SiCl$_2$(CH$_3$)$_2$ on the (111) surface of nickel | optB88-vdW//rev-vdW-DF2 (remark: the same calculation in rev-vdW-DF2 missed its lab check) | adsorbate binding energy (negative = attractive): -0.65 eV | formation energy referenced to gas-phase CH$_4$, SiH$_4$, HCl and H$_2$: -2.14 eV
amorphous InGaZnO$_4$ quenched at 3 K/ps, O atom (bonded to 1 In, 1 Ga and 1 Zn; 3.18 Å from the defect) at an O vacancy holding one H (charge +1; as H on metal; the missing O was bonded to 3 In and 1 Zn; nearest metals In at 2.1 Å, In at 2.1 Å, In at 2.5 Å, Zn at 2.7 Å and Ga at 3.1 Å) | DFT (r2SCAN) (remark: such values missed their lab check; a learned potential made the glass) | ¹⁷O quadrupolar coupling constant C_Q: 4.47 MHz | EFG asymmetry parameter η: 0.34
beta-Ga$_2$O$_3$ in No. 12, F–vacancy defect pair (F$_{\mathrm{O}}$–Vac$_{\mathrm{Ga}}$), charge +1, spin 3/2, on the Ga site with 4 O at a mean 1.84 Å and the O site with 3 Ga at a mean 1.91 Å, about Cs symmetry, nucleus: O with 2 Ga at 1.87 to 1.99 Å, with the most spin, mean of 2 alike | r²SCAN on HSE06 geometries (remark: the ground state is unsure) | e²qQ/h for ¹⁷O: -12.1 MHz | integrated spin magnetization in the atom's Voronoi volume: 0.840 electrons
otherwise H-passivated (110) surface of Si, band of the bend of GeH bonded to Ge and two Si (2 modes per cell) at the reacting site after the step Si2H6(g) → Si2H5* + H* (at two bonded surface atoms (bare Ge and bare Ge)), lateral cell size 1.3 nm² | rev-vdW-DF2 (remark: not checked against measurements; the product may have lower forms) | integrated IR absorption intensity per cell, polarised along the surface normal: 1.2 km/mol
MgO in Fm-3m, Ga on Mg's site, charge +1, no free-carrier scattering, 1e20 defects/cm³ | r²SCAN + T-matrix and Boltzmann transport (remark: this method missed its lab check on dopants that give free carriers; the defect's scattering is probably a little low) | lattice thermal conductivity at 300 K with defect scattering from force-constant changes only: 50.9 W m⁻¹ K⁻¹
(01$\bar{1}$2)-oriented InF$_3$ surface, ligand transfer F* + Hacac → acac* + HF, which hands acac to a top In atom (originally bonded to 6 F), lateral cell area of 1.17 nm² | r²SCAN+rVV10 (remark: the product has a lower form) | equilibrium length of the newly formed O-In bond in the optimized product structure: 2.24 angstrom
polar Pca2₁ phase of ZrO$_2$ with 3.12 cat.% Sr and 3.12 cat.% W, no applied stress, one SQS realization with cell contents Zr$_{30}$SrWO$_{64}$ | DFT (LDA) (remark: not checked against measurements) | direction-averaged optical permittivity: 5.54
EuGe2-type CaSi$_2$ in No. 164, r2SCAN-optimized geometry | DFT (PBEsol) | ballistic conductance per unit area across the (0001) plane: 0.173 ×10¹⁵ S/m² | ballistic conductance per unit area across the (10$\bar{1}$0) plane: 0.251 ×10¹⁵ S/m² | ballistic conductance per unit area across the (11$\bar{2}$0) plane: 0.250 ×10¹⁵ S/m² | ballistic conductance per unit area across the (10$\bar{1}$1) plane: 0.238 ×10¹⁵ S/m²